DFT-PBEsol predicts that BaLaAu₂Sn₂ (P3̄m1, no. 164) has a DOS near EF (about ±0.2 eV) of 0.423 states/eV per atom, an arithmetic mean of the Voigt and Reuss shear moduli of 29.24 GPa, a Hill Young's modulus EH of 74.71 GPa, a C11 of 126.8 GPa, a C12 of 37.79 GPa and a C13 of 38.71 GPa.
DFT (r2SCAN) gives MgNbRh2 (P4/mmm) a DOS near EF (about ±0.2 eV) of 0.869 states/eV per atom, a mean magnitude of the group velocity on the Fermi surface of 3.596 10⁵ m/s, an arithmetic mean of the Voigt and Reuss shear moduli of 42.35 GPa, a Hill Young's modulus EH of 115.4 GPa, a C11 of 164.7 GPa and a C12 of 121.6 GPa.
AM05 gives Pt₂NiCuAl₂ (R3m, no. 160) (+4.5% shear, axes [11̄00] and [112̄0]) a DOS near EF (about ±0.2 eV) of 0.535 states/eV per atom, a strain energy per atom of 1.247 meV atom⁻¹ and a τ of 0.509 GPa.
DFT (r2SCAN) predicts that Pd2CuSn4 (R-3m) (at 3 GPa) has a DOS near EF (about ±0.2 eV) of 0.336 states/eV per atom.
rev-vdW-DF2 gives NbPt₂ (Immm, no. 71) a DOS near EF (about ±0.2 eV) of 0.555 states/eV per atom and a mean magnitude of the group velocity on the Fermi surface of 6.132 10⁵ m/s.
rev-vdW-DF2 gives Sc₂CuAl (Amm2, no. 38) a DOS near EF (about ±0.2 eV) of 0.953 states/eV per atom and a mean magnitude of the group velocity on the Fermi surface of 2.579 10⁵ m/s.
vdW-DF3-opt2 gives MgCdPd₃Si (R3m, no. 160) a DOS near EF (about ±0.2 eV) of 0.215 states/eV per atom.
r²SCAN+rVV10 predicts that ω-Nb (P6/mmm) (+3% uniaxial strain along [1-100]) has a DOS near EF (about ±0.2 eV) of 0.982 states/eV per atom, a mean magnitude of the group velocity on the Fermi surface of 4.579 10⁵ m/s, a strain energy per atom of 9.517 meV atom⁻¹ and a σ_uniaxial (tensile > 0) of 5.255 GPa.
r²SCAN+rVV10 gives TaIrPdNi (I4̄m2, no. 119) a DOS near EF (about ±0.2 eV) of 0.639 states/eV per atom and a mean magnitude of the group velocity on the Fermi surface of 3.418 10⁵ m/s.
AM05+SOC gives Mg₄AuTl (I422, no. 97) a DOS near EF (about ±0.2 eV) of 0.345 states/eV per atom.
rMS-RPBEl predicts that YRu2GeSi (I4mm) (+3% biaxial strain in the (001) plane) (remark: doubtful: the average over energy may be far from the value at the Fermi level itself, and can even change the other way) has a DOS near EF (about ±0.2 eV) of 0.457 states/eV per atom.
HSE03 predicts that BaSrPdAg (Amm2) has a DOS near EF (about ±0.2 eV) of 0.454 states/eV per atom and a mean magnitude of the group velocity on the Fermi surface of 5.268 10⁵ m/s.